Relaxed structures from a DFT study of F on S's site at the intrinsic stacking fault on (111) in ZnS (F-43m)

They can include metastable forms and reference structures, such as a clean host or a free molecule. Learned potentials proposed many of the starting structures, and made any amorphous part.

A guest at one site (FS95Zn96, charge +1), relaxed in r2SCAN:
192
Lattice="11.4345 -6.6017 0 0 13.2034 0 0 0 24.9151" pbc="T T T"
Zn 9.523 3.297 -0.002
Zn 7.617 6.599 -0.002
S 9.526 -3.302 2.325
S 3.807 -0.003 2.327
S 7.62 -0.003 2.327
S 11.432 0 2.328
S 1.901 3.298 2.327
S 5.711 3.297 2.328
S 9.526 3.3 2.33
S 3.808 6.6 2.327
S 7.621 6.599 2.33
S 11.432 6.6 2.327
S 1.904 9.901 2.325
S 5.717 9.9 2.328
Zn 11.431 -4.403 3.105
Zn 5.714 -1.102 3.102
Zn 9.527 -1.102 3.102
Zn 3.806 2.197 3.105
Zn 7.619 2.198 3.102
Zn 11.433 2.202 3.106
Zn 1.902 5.499 3.102
Zn 5.713 5.499 3.102
Zn 9.528 5.501 3.106
Zn 3.81 8.801 3.102
Zn 7.623 8.8 3.106
Zn 1.902 12.1 3.105
S 7.632 -4.404 5.444
S 1.907 -1.098 5.446
S 5.719 -1.101 5.44
S 9.534 -1.1 5.441
S 0.003 2.2 5.446
S 3.81 2.2 5.444
S 7.622 2.199 5.439
S 1.906 5.503 5.44
S 5.716 5.501 5.439
S 9.532 5.503 5.444
S 0.002 8.811 5.444
S 3.814 8.806 5.441
Zn 9.537 -5.504 6.224
Zn 3.814 -2.197 6.215
Zn 7.627 -2.201 6.206
Zn 1.907 1.101 6.218
Zn 5.717 1.098 6.211
Zn 9.532 1.103 6.206
Zn 0.005 4.402 6.215
Zn 3.81 4.402 6.211
Zn 7.624 4.402 6.204
Zn 1.908 7.705 6.206
Zn 5.721 7.703 6.206
Zn 0.002 11.011 6.224
S 7.629 -2.199 8.547
S 9.537 1.105 8.547
S 7.631 4.405 8.544
S 1.91 7.706 8.547
S 5.726 7.706 8.547
S 9.548 -5.506 8.573
S 3.816 -2.191 8.56
S 1.914 1.105 8.57
S 5.72 1.1 8.555
S 0.01 4.4 8.56
S 3.813 4.403 8.555
S 0.006 11.022 8.573
Zn 5.723 -3.297 9.319
Zn 9.532 -3.298 9.32
Zn 3.817 0.007 9.339
Zn 7.633 0.002 9.314
Zn 1.915 3.302 9.339
Zn 5.727 3.306 9.31
Zn 9.533 3.304 9.319
Zn 0.006 6.605 9.319
Zn 3.818 6.609 9.314
Zn 7.628 6.604 9.319
Zn 1.91 9.904 9.32
Zn 0.023 0.013 9.372
S 5.721 -3.294 11.667
S 9.527 -3.298 11.669
S 3.832 0.007 11.709
S 7.638 0.002 11.66
S 1.922 3.315 11.709
S 5.736 3.311 11.655
S 9.537 3.307 11.668
S 0.008 6.601 11.667
S 3.821 6.614 11.66
S 7.632 6.605 11.668
S 1.908 9.9 11.669
S 0.057 0.033 11.76
Zn 9.53 -5.496 12.427
Zn 7.622 -2.193 12.444
Zn 11.423 -2.194 12.439
Zn 5.755 1.12 12.43
Zn 9.54 1.102 12.44
Zn 3.847 4.424 12.43
Zn 7.634 4.407 12.446
Zn 1.912 7.698 12.444
Zn 5.724 7.71 12.44
Zn 0.006 11.001 12.426
Zn 3.812 10.989 12.439
Zn 1.979 1.143 12.463
F 2.269 1.31 14.641
S 9.494 -5.479 14.782
S 7.609 -2.202 14.786
S 3.759 -2.144 14.78
S 5.723 1.132 14.77
S 9.533 1.062 14.783
S 0.023 4.327 14.78
S 3.842 4.39 14.77
S 7.641 4.411 14.79
S 1.898 7.69 14.786
S 5.686 7.725 14.783
S 0.002 10.962 14.782
Zn 3.836 0.055 15.521
Zn 1.966 3.295 15.521
Zn 5.684 -3.271 15.568
Zn 9.511 -3.278 15.597
Zn 7.612 -0.007 15.573
Zn 9.508 3.244 15.577
Zn 5.747 3.318 15.586
Zn 0.01 6.558 15.568
Zn 3.8 6.596 15.573
Zn 7.564 6.612 15.577
Zn 1.917 9.876 15.597
Zn 11.012 6.358 15.732
S 3.757 0.02 17.837
S 1.896 3.243 17.837
S 9.502 -3.301 17.911
S 7.598 -0.002 17.898
S 11.42 -0.027 17.893
S 5.711 3.297 17.907
S 9.52 3.288 17.904
S 3.798 6.581 17.898
S 7.608 6.6 17.904
S 11.42 6.593 17.932
S 1.892 9.879 17.911
S 5.687 9.903 17.893
Zn 11.407 -4.382 18.686
Zn 5.678 -1.093 18.659
Zn 9.503 -1.098 18.695
Zn 3.808 2.198 18.689
Zn 7.611 2.192 18.698
Zn 11.419 2.171 18.692
Zn 1.892 5.464 18.659
Zn 5.704 5.495 18.698
Zn 9.487 5.477 18.722
Zn 3.801 8.778 18.695
Zn 7.59 8.803 18.692
Zn 1.908 12.069 18.686
S 11.424 -4.408 21.006
S 5.69 -1.1 20.989
S 9.512 -1.104 21.017
S 3.798 2.193 21.006
S 7.612 2.194 21.021
S 11.424 2.186 21.015
S 1.893 5.478 20.989
S 5.707 5.495 21.021
S 9.516 5.494 21.031
S 3.8 8.789 21.017
S 7.606 8.8 21.015
S 1.895 12.097 21.006
Zn 7.598 -2.199 21.791
Zn 11.42 -2.206 21.798
Zn 1.895 1.094 21.797
Zn 5.705 1.093 21.798
Zn 9.517 1.094 21.808
Zn 3.799 4.394 21.798
Zn 7.606 4.391 21.812
Zn 11.428 4.387 21.8
Zn 1.895 7.679 21.791
Zn 5.706 7.695 21.808
Zn 9.513 7.703 21.8
Zn 3.8 10.992 21.798
S 7.611 -2.202 24.121
S 11.426 -2.205 24.125
S 1.897 1.095 24.124
S 5.707 1.095 24.125
S 9.521 1.096 24.133
S 3.802 4.395 24.125
S 7.615 4.396 24.137
S 11.429 4.395 24.127
S 1.898 7.692 24.121
S 5.71 7.697 24.133
S 9.521 7.7 24.127
S 3.804 10.997 24.125
Zn 9.518 -3.302 24.906
Zn 3.802 -0.006 24.909
Zn 7.614 -0.004 24.91
Zn 11.428 -0.005 24.911
Zn 1.896 3.296 24.909
Zn 5.707 3.295 24.91
Zn 3.803 6.595 24.91
Zn 11.427 6.597 24.909
Zn 1.9 9.893 24.906
Zn 5.71 9.899 24.911

A guest at one site (FS95Zn96, charge +1), relaxed in r2SCAN:
192
Lattice="11.4345 -6.6017 0 0 13.2034 0 0 0 24.9151" pbc="T T T"
S 5.719 -3.298 2.328
S 9.531 -3.298 2.324
S 0.002 0.003 2.324
S 3.81 0.003 2.324
S 7.622 0.003 2.325
S 1.906 3.304 2.323
S 5.715 3.304 2.324
S 9.527 3.304 2.328
S 0.001 6.607 2.323
S 3.811 6.607 2.323
S 7.625 6.605 2.325
S 1.906 9.905 2.323
Zn 7.627 -4.398 3.102
Zn 1.906 -1.098 3.103
Zn 5.716 -1.096 3.102
Zn 9.53 -1.096 3.098
Zn 0.001 2.203 3.102
Zn 3.811 2.203 3.102
Zn 7.62 2.204 3.102
Zn 1.906 5.505 3.098
Zn 5.717 5.506 3.098
Zn 9.531 5.505 3.102
Zn 0 8.807 3.103
Zn 3.812 8.807 3.103
S 7.629 -4.395 5.439
S 1.906 -1.091 5.442
S 5.717 -1.093 5.439
S 9.531 -1.092 5.434
S 0.002 2.208 5.44
S 3.81 2.208 5.44
S 7.617 2.206 5.439
S 1.906 5.511 5.434
S 5.716 5.51 5.434
S 9.53 5.509 5.439
S -0.001 8.816 5.44
S 3.813 8.816 5.44
Zn 9.534 -5.496 6.216
Zn 3.812 -2.187 6.218
Zn 7.625 -2.193 6.202
Zn 1.906 1.108 6.214
Zn 5.712 1.106 6.215
Zn 9.528 1.11 6.202
Zn 0.002 4.41 6.206
Zn 3.81 4.41 6.206
Zn 7.622 4.409 6.202
Zn 1.906 7.713 6.202
Zn 5.719 7.712 6.202
Zn 0 11.016 6.218
S 7.623 -2.189 8.542
S 9.527 1.115 8.543
S 0.001 4.413 8.548
S 3.811 4.413 8.548
S 7.623 4.413 8.542
S 1.906 7.716 8.542
S 5.719 7.717 8.543
S 9.539 -5.495 8.561
S 3.81 -2.175 8.564
S 1.906 1.117 8.562
S 5.708 1.106 8.561
S 0.002 11.028 8.564
Zn 5.718 -3.287 9.314
Zn 9.527 -3.288 9.311
Zn 7.624 0.011 9.312
Zn 1.906 3.317 9.324
Zn 5.72 3.313 9.311
Zn 9.528 3.315 9.314
Zn -0.001 6.616 9.309
Zn 3.813 6.616 9.309
Zn 7.622 6.613 9.312
Zn 1.906 9.913 9.317
Zn 0.013 0.022 9.356
Zn 3.799 0.022 9.356
S 5.716 -3.283 11.663
S 9.521 -3.288 11.659
S 0.032 0.037 11.731
S 3.781 0.037 11.731
S 7.625 0.011 11.661
S 11.432 0.02 11.656
S 1.906 3.343 11.681
S 5.726 3.314 11.659
S 9.531 3.319 11.663
S 3.815 6.621 11.656
S 7.622 6.613 11.661
S 1.906 9.911 11.667
Zn 9.52 -5.488 12.415
Zn 3.81 -2.189 12.417
Zn 7.621 -2.187 12.439
Zn 11.414 -2.174 12.425
Zn 5.726 1.114 12.415
Zn 9.53 1.116 12.431
Zn 3.832 4.428 12.425
Zn 7.626 4.415 12.439
Zn 1.906 7.707 12.437
Zn 5.717 7.718 12.431
Zn 0.002 11.015 12.417
Zn 1.907 1.187 12.501
F 1.909 1.446 14.541
S 9.505 -5.471 14.772
S 7.609 -2.197 14.784
S 11.429 -2.228 14.765
S 5.741 1.131 14.772
S 9.545 1.09 14.776
S 3.818 4.375 14.765
S 7.637 4.405 14.784
S 1.906 7.692 14.78
S 5.701 7.692 14.776
S 0.02 10.987 14.774
S 3.792 10.988 14.774
Zn 1.907 3.272 15.471
Zn 9.517 -3.27 15.587
Zn 7.653 0 15.571
Zn 5.73 3.331 15.587
Zn 9.522 3.274 15.571
Zn 0.011 6.579 15.565
Zn 3.801 6.579 15.565
Zn 7.593 6.602 15.571
Zn 1.906 9.868 15.602
Zn 5.724 9.876 15.571
Zn 4.142 -0.175 15.684
Zn 11.102 6.425 15.685
S 1.906 3.244 17.809
S 9.52 -3.302 17.905
S 0.014 -0.001 17.912
S 3.798 -0.001 17.911
S 7.618 -0.003 17.898
S 5.727 3.299 17.905
S 9.537 3.293 17.898
S 0 6.578 17.891
S 3.812 6.578 17.891
S 7.628 6.598 17.898
S 1.906 9.874 17.912
S 5.709 9.895 17.898
Zn 1.906 5.456 18.646
Zn 11.431 -4.38 18.681
Zn 5.731 -1.117 18.707
Zn 9.525 -1.102 18.694
Zn 3.816 2.222 18.681
Zn 7.63 2.195 18.694
Zn 11.429 2.17 18.693
Zn 5.722 5.5 18.694
Zn 9.515 5.484 18.707
Zn 3.818 8.772 18.694
Zn 7.617 8.797 18.694
Zn 1.906 12.056 18.695
S 5.713 -1.106 21.02
S 9.527 -1.105 21.016
S 0.003 2.195 21
S 3.809 2.195 21.001
S 7.625 2.196 21.016
S 1.906 5.478 20.98
S 5.72 5.497 21.016
S 9.533 5.496 21.02
S 0 8.789 21.015
S 3.812 8.789 21.015
S 7.622 8.798 21.016
S 1.906 12.096 21.011
Zn 9.53 -5.502 21.798
Zn 7.624 -2.206 21.804
Zn 1.906 1.097 21.796
Zn 5.717 1.1 21.798
Zn 9.527 1.094 21.806
Zn 0.001 4.397 21.794
Zn 3.81 4.397 21.794
Zn 7.622 4.396 21.805
Zn 1.906 7.677 21.786
Zn 5.719 7.695 21.806
Zn 0.002 10.989 21.803
Zn 3.81 10.988 21.803
S 9.532 -5.502 24.124
S 7.623 -2.201 24.13
S 1.906 1.098 24.121
S 5.715 1.1 24.124
S 9.528 1.099 24.131
S 0.001 4.399 24.121
S 3.81 4.399 24.121
S 7.624 4.4 24.13
S 1.906 7.694 24.116
S 5.718 7.7 24.131
S 0.001 10.999 24.128
S 3.811 10.999 24.128
Zn 5.718 -3.302 24.912
Zn 9.531 -3.301 24.907
Zn 3.81 -0.002 24.908
Zn 7.621 0 24.909
Zn 1.906 3.299 24.906
Zn 5.716 3.3 24.907
Zn 9.529 3.299 24.912
Zn 0.001 6.599 24.907
Zn 3.811 6.599 24.907
Zn 7.626 6.602 24.909
Zn 1.906 9.894 24.906
Zn 0.002 13.201 24.908

A guest at one site (FS95Zn96, charge +1), relaxed in r2SCAN:
192
Lattice="11.4345 -6.6017 0 0 13.2034 0 0 0 24.9151" pbc="T T T"
S 5.715 -3.3 2.327
S 9.529 -3.301 2.328
S -0.001 0.001 2.327
S 3.81 0.001 2.327
S 7.621 0.001 2.327
S 1.905 3.301 2.327
S 5.715 3.302 2.326
S 9.527 3.302 2.326
S -0.001 6.603 2.326
S 3.81 6.603 2.326
S 7.621 6.602 2.326
S 1.904 9.904 2.326
Zn 7.621 -4.4 3.098
Zn 1.905 -1.099 3.101
Zn 5.716 -1.099 3.098
Zn 9.527 -1.099 3.098
Zn 0 2.201 3.101
Zn 3.81 2.201 3.101
Zn 7.621 2.202 3.099
Zn 11.433 2.202 3.098
Zn 1.905 5.503 3.098
Zn 5.716 5.502 3.098
Zn 9.527 5.502 3.098
Zn 3.81 8.803 3.099
S 7.619 -4.399 5.436
S 1.903 -1.097 5.442
S 5.713 -1.098 5.437
S 9.525 -1.097 5.436
S -0.001 2.201 5.442
S 3.808 2.201 5.442
S 7.62 2.202 5.437
S 11.432 2.201 5.436
S 1.904 5.503 5.436
S 5.716 5.503 5.436
S 9.526 5.503 5.436
S 3.809 8.804 5.437
Zn 3.81 -2.2 6.204
Zn 7.62 -2.198 6.202
Zn 11.431 -2.196 6.199
Zn 1.903 1.102 6.209
Zn 5.716 1.102 6.204
Zn 9.526 1.103 6.205
Zn 3.81 4.405 6.202
Zn 7.621 4.403 6.205
Zn 11.43 4.401 6.202
Zn 1.903 7.703 6.205
Zn 5.714 7.703 6.205
Zn 9.523 7.703 6.199
S 7.616 -2.196 8.543
S 11.425 -2.193 8.543
S 5.718 1.104 8.55
S 9.526 1.105 8.547
S 3.813 4.406 8.546
S 7.622 4.404 8.547
S 11.431 4.398 8.546
S 1.903 7.701 8.547
S 5.712 7.703 8.547
S 9.518 7.707 8.543
S 3.809 11 8.55
S 1.901 1.103 8.57
Zn 9.519 -3.295 9.31
Zn 3.824 -0.007 9.302
Zn 7.626 0.001 9.319
Zn 11.429 0.007 9.32
Zn 1.9 3.328 9.297
Zn 5.718 3.307 9.316
Zn 9.524 3.302 9.325
Zn 3.808 6.605 9.325
Zn 7.615 6.603 9.32
Zn 11.409 6.594 9.297
Zn 1.901 9.899 9.316
Zn 5.718 9.9 9.319
S 9.511 -3.291 11.655
S 3.825 -0.007 11.687
S 7.624 0.004 11.667
S 11.429 0.003 11.665
S 1.895 3.342 11.674
S 5.723 3.309 11.665
S 9.532 3.308 11.672
S 3.807 6.595 11.672
S 7.618 6.605 11.665
S 11.393 6.591 11.674
S 1.901 9.894 11.665
S 5.714 9.9 11.667
Zn 1.884 1.113 12.019
Zn 5.738 1.121 12.431
Zn 9.53 1.108 12.45
Zn 5.711 7.697 12.45
Zn 3.805 10.974 12.431
Zn 9.494 -5.471 12.453
Zn 7.611 -2.193 12.452
Zn 11.39 -2.185 12.453
Zn 3.834 4.406 12.463
Zn 7.63 4.41 12.453
Zn 1.901 7.691 12.453
Zn 0.008 10.981 12.463
S 9.536 -5.475 14.784
S 7.6 -2.187 14.791
S 11.415 -2.219 14.784
S 5.726 1.126 14.778
S 9.55 1.127 14.789
S 3.76 4.323 14.796
S 7.626 4.404 14.79
S 1.905 7.698 14.79
S 5.704 7.67 14.789
S 3.793 10.982 14.778
S 0.042 11.087 14.796
F 1.582 1.287 15.032
Zn 9.499 -3.284 15.586
Zn 7.661 0.016 15.576
Zn 0.016 0.091 15.583
Zn 1.835 3.242 15.583
Zn 5.717 3.331 15.596
Zn 9.558 3.342 15.572
Zn 0.004 6.592 15.576
Zn 3.791 6.557 15.572
Zn 7.633 6.603 15.576
Zn 1.879 9.887 15.596
Zn 5.722 9.862 15.576
Zn 4.144 -0.192 15.714
S 9.524 -3.298 17.91
S 0.021 0.019 17.895
S 3.803 0.005 17.933
S 7.622 0.005 17.902
S 1.9 3.273 17.895
S 5.727 3.306 17.912
S 9.542 3.309 17.898
S 0 6.593 17.902
S 3.811 6.586 17.898
S 7.63 6.606 17.902
S 1.907 9.891 17.912
S 5.712 9.901 17.902
Zn 7.622 -4.401 18.696
Zn 11.424 -4.395 18.712
Zn 5.737 -1.112 18.714
Zn 9.528 -1.099 18.696
Zn 3.822 2.229 18.7
Zn 7.639 2.207 18.691
Zn 11.432 2.189 18.695
Zn 1.904 5.488 18.68
Zn 5.726 5.51 18.695
Zn 9.539 5.509 18.68
Zn 3.814 8.785 18.691
Zn 1.887 12.08 18.7
S 7.622 -4.401 21.02
S 11.432 -4.4 21.028
S 1.907 -1.101 21.019
S 5.718 -1.101 21.027
S 9.528 -1.099 21.02
S 3.813 2.2 21.019
S 7.628 2.203 21.015
S 1.906 5.494 21.008
S 5.72 5.502 21.019
S 9.536 5.505 21.008
S 0.001 8.799 21.019
S 3.812 8.797 21.015
Zn 7.628 -2.203 21.807
Zn 1.905 1.101 21.804
Zn 5.723 1.105 21.802
Zn 9.53 1.101 21.805
Zn 0 4.405 21.805
Zn 3.813 4.403 21.801
Zn 7.629 4.405 21.797
Zn 1.906 7.695 21.797
Zn 5.718 7.701 21.805
Zn 9.526 7.7 21.805
Zn -0.001 11 21.801
Zn 3.811 10.996 21.802
S 9.528 -5.502 24.132
S 3.811 -2.201 24.13
S 7.623 -2.201 24.134
S 1.906 1.1 24.131
S 5.718 1.101 24.13
S 9.528 1.101 24.132
S 0 4.402 24.132
S 3.811 4.401 24.129
S 7.624 4.402 24.126
S 1.906 7.701 24.126
S 5.717 7.702 24.132
S 0 11.003 24.129
Zn 5.717 -3.301 24.909
Zn 9.53 -3.301 24.91
Zn 0 0 24.909
Zn 3.812 0 24.908
Zn 7.623 0.001 24.909
Zn 1.906 3.301 24.909
Zn 5.718 3.302 24.907
Zn 9.528 3.302 24.908
Zn 0 6.603 24.909
Zn 3.81 6.602 24.908
Zn 7.622 6.601 24.909
Zn 1.905 9.901 24.907

A guest at one site (FS95Zn96, charge +1), relaxed in r2SCAN:
192
Lattice="11.4345 -6.6017 0 0 13.2034 0 0 0 24.9151" pbc="T T T"
S 5.718 -3.303 2.318
S 9.516 -3.293 2.313
S 0 0 2.317
S 3.812 0 2.317
S 7.625 0.001 2.318
S 11.433 0.002 2.318
S 1.906 3.302 2.317
S 5.73 3.308 2.313
S 9.529 3.299 2.318
S 3.813 6.603 2.318
S 7.621 6.603 2.318
S 1.906 9.888 2.313
Zn 11.415 -4.39 3.046
Zn 3.831 2.212 3.046
Zn 1.906 12.081 3.046
Zn 5.723 -1.103 3.078
Zn 9.53 -1.095 3.092
Zn 7.627 2.197 3.092
Zn 11.43 2.199 3.092
Zn 1.906 5.508 3.078
Zn 5.716 5.507 3.092
Zn 9.523 5.498 3.078
Zn 3.817 8.801 3.092
Zn 7.62 8.799 3.092
S 11.408 -4.386 5.42
S 5.728 -1.106 5.422
S 9.535 -1.101 5.436
S 3.838 2.216 5.42
S 7.62 2.196 5.436
S 11.433 2.206 5.436
S 1.906 5.513 5.422
S 5.712 5.501 5.436
S 9.519 5.496 5.422
S 3.814 8.808 5.436
S 7.627 8.798 5.436
S 1.906 12.073 5.42
Zn 1.906 1.101 5.716
Zn 3.841 -2.203 6.207
Zn 7.633 -2.206 6.208
Zn 5.735 1.076 6.207
Zn 9.529 1.101 6.214
Zn 0.013 4.428 6.207
Zn 3.799 4.428 6.207
Zn 7.614 4.396 6.208
Zn 11.405 4.399 6.207
Zn 1.906 7.713 6.208
Zn 5.718 7.702 6.214
Zn 9.512 7.678 6.207
S 9.597 -5.492 8.541
S 7.611 -2.193 8.541
S 3.77 -2.146 8.541
S 5.65 1.11 8.541
S 9.529 1.1 8.549
S 0.026 4.338 8.541
S 3.786 4.338 8.541
S 7.635 4.408 8.541
S 1.906 7.688 8.541
S 5.717 7.702 8.549
S 0.042 11.057 8.541
F 1.907 1.101 8.967
Zn 5.694 -3.283 9.328
Zn 9.511 -3.29 9.338
Zn 7.596 0.012 9.328
Zn 5.735 3.311 9.337
Zn 9.553 3.318 9.328
Zn 0.003 6.573 9.328
Zn 3.809 6.573 9.328
Zn 7.65 6.614 9.328
Zn 1.906 9.882 9.338
Zn 0.028 0.016 9.392
Zn 3.782 0.017 9.391
Zn 1.906 3.267 9.391
S 5.709 -3.296 11.658
S 9.523 -3.297 11.664
S 0.019 0.011 11.686
S 3.794 0.011 11.686
S 7.615 0.005 11.658
S 1.906 3.28 11.686
S 5.724 3.305 11.664
S 9.537 3.305 11.658
S 0 6.592 11.658
S 3.812 6.592 11.658
S 7.631 6.607 11.658
S 1.906 9.896 11.664
Zn 9.529 1.1 12.447
Zn 5.717 7.702 12.447
Zn 9.524 -5.492 12.463
Zn 7.614 -2.195 12.454
Zn 11.424 -2.2 12.463
Zn 1.906 1.101 12.512
Zn 5.723 1.11 12.463
Zn 3.822 4.401 12.463
Zn 7.632 4.406 12.454
Zn 1.906 7.692 12.454
Zn 0.005 10.994 12.463
Zn 3.807 10.994 12.463
S 9.53 -5.501 14.788
S 3.811 -2.199 14.788
S 7.622 -2.2 14.783
S 1.906 1.1 14.821
S 5.716 1.1 14.788
S 9.529 1.1 14.778
S 0.001 4.4 14.788
S 3.811 4.4 14.788
S 7.624 4.402 14.783
S 1.906 7.701 14.783
S 5.717 7.702 14.778
S 0.001 11.004 14.788
Zn 5.719 -3.303 15.569
Zn 9.527 -3.3 15.571
Zn 3.818 -0.004 15.584
Zn 7.626 0 15.569
Zn 1.906 3.309 15.584
Zn 5.719 3.302 15.571
Zn 9.528 3.299 15.569
Zn -0.001 6.604 15.569
Zn 3.813 6.604 15.569
Zn 7.621 6.602 15.569
Zn 11.428 6.598 15.584
Zn 1.906 9.901 15.571
S 5.718 -3.301 17.897
S 9.529 -3.301 17.899
S 3.814 -0.001 17.908
S 7.624 0 17.897
S 1.906 3.303 17.908
S 5.718 3.301 17.899
S 9.528 3.3 17.897
S 0 6.603 17.897
S 3.812 6.603 17.897
S 7.622 6.602 17.897
S 11.433 6.601 17.908
S 1.906 9.902 17.899
Zn 7.623 -4.402 18.676
Zn 11.433 -4.4 18.681
Zn 5.721 -1.102 18.679
Zn 9.53 -1.1 18.676
Zn 3.813 2.202 18.681
Zn 7.623 2.2 18.676
Zn 1.906 5.506 18.679
Zn 5.717 5.502 18.676
Zn 9.525 5.5 18.679
Zn -0.001 8.803 18.676
Zn 3.813 8.803 18.676
Zn 1.906 12.101 18.681
S 7.623 -4.401 21.01
S 1.906 -1.101 21.014
S 5.718 -1.101 21.012
S 9.529 -1.1 21.01
S 0 2.201 21.014
S 3.812 2.201 21.014
S 7.623 2.201 21.01
S 1.906 5.503 21.012
S 5.717 5.502 21.01
S 9.528 5.501 21.012
S 0 8.803 21.01
S 3.812 8.803 21.01
Zn 9.528 -5.502 21.783
Zn 3.813 -2.201 21.783
Zn 7.624 -2.201 21.782
Zn 1.906 1.1 21.783
Zn 5.719 1.1 21.783
Zn 9.529 1.1 21.782
Zn 0 4.402 21.783
Zn 3.812 4.402 21.783
Zn 7.623 4.401 21.782
Zn 1.906 7.703 21.782
Zn 5.718 7.702 21.782
Zn -0.001 11.002 21.783
S 9.528 -5.501 24.123
S 3.812 -2.201 24.123
S 7.621 -2.199 24.12
S 1.906 1.1 24.123
S 5.719 1.101 24.123
S 9.529 1.1 24.12
S 0 4.402 24.123
S 3.813 4.402 24.123
S 7.626 4.403 24.12
S 1.906 7.699 24.12
S 5.718 7.702 24.12
S 0 11.002 24.123
Zn 5.718 -3.302 24.89
Zn 9.526 -3.299 24.883
Zn -0.001 0 24.884
Zn 3.813 0 24.884
Zn 7.625 0.001 24.89
Zn 1.906 3.302 24.884
Zn 5.721 3.303 24.883
Zn 9.529 3.299 24.89
Zn -0.001 6.603 24.89
Zn 3.813 6.603 24.89
Zn 7.621 6.602 24.89
Zn 1.906 9.899 24.883
